First-principles data

Formula & Symmetry & Functional & Result \\
\hline
Y$_3$HfN$_4$ & C2/m & DFT (r2SCAN) & density 7.60 g/cm3; signed distance to the hull of all other phases (positive above) 2 meV/atom; cohesive energy 6.71 eV atom⁻¹; density of states at the Fermi energy 0.15 per eV per atom \\
Sr2Ta5O9 & P4/mmm & DFT (r2SCAN) & density 9.87 g/cm3; signed distance to the hull of all other phases (positive above) 48 meV/atom; cohesive energy 7.09 eV atom⁻¹; density of states at the Fermi energy 0.13 per eV per atom \\
DyTi$_2$Ga$_4$ & I4/mmm & DFT (r2SCAN) & density 7.24 g/cm3; signed distance to the hull of all other phases (positive above) 20 meV/atom; density of states at the Fermi energy 0.51 per eV per atom \\
FeNbTe$_2$ & P2$_1$/c & r2SCAN+rVV10 & density 7.05 g/cm3; signed distance to the hull of all other phases (positive above) 50 meV/atom; cohesive energy 4.54 eV atom⁻¹; density of states at the Fermi energy 0.27 per eV per atom \\